Simulation summary

Within HISS, Ir7Ga (Fm-3m, #225) is found to have a VRH Poisson's ratio of 0.244.

NbRuCu4 (F-43m, #216) was studied in DFT-PBEsol, where its VRH Poisson's ratio equals 0.325.